{"compound": "O4 Ta1 Ti1", "space_group": "No. 14", "method": "SevenNet-0 (machine-learned potential)", "elastic Debye temperature [K]": 480.0}
{"compound": "In5Al3P2Sb6", "space_group": "Pm", "system": "neutral In-on-Sb antisite (site 4 of 6), 32-atom cell", "method": "r2SCAN+D4", "remark": "doubtful: the moment doesn't fit the electron count, so bands are partly filled on this k-mesh", "net spin moment of the cell [μB]": 0.587, "largest spin moment on one atom [μB]": 0.037}
{"compound": "C4 Hf3 Sn1", "space_group": "No. 215", "method": "PBE", "bulk modulus [GPa]": 144}
{"compound": "stishovite (SiO2)", "space_group": "P42/mnm", "system": "(100) surface, 4.2 Å film", "method": "PBE", "electron affinity [eV]": 4.28, "experiment": "SiO2 (phase not stated): electron affinity 0.9 eV"}
{"compound": "Pt2 Si3 V1", "space_group": "No. 26", "system": "neutral antisite Pt on the vanadium sublattice (Pt_V), 24-atom cell, from the pure elements", "method": "r²SCAN", "remark": "doubtful: it includes the strain energy of another functional's geometry", "formation energy [eV]": 1.01}
{"compound": "titanium carbide (TiC)", "space_group": "No. 194", "system": "B substituting for C (BC), 1 in 16", "method": "PET-OMat-S (machine-learned potential)", "substitution energy [eV]": 1.67}
{"compound": "ordered Sn0.5Ge0.5Sb2Te4", "space_group": "No. 12", "system": "two-dimensional crystal, 2 layers", "method": "rev-vdW-DF2", "mean distance to the nearest neighbour [Å]": 3.023, "height between the outermost atoms [Å]": 24.80, "mean spacing of the layers [Å]": 13.77}
{"compound": "B4 N3 P1", "space_group": "No. 166", "system": "two-dimensional crystal, 2 layers", "method": "PBE+D3", "electron affinity [eV]": 3.16}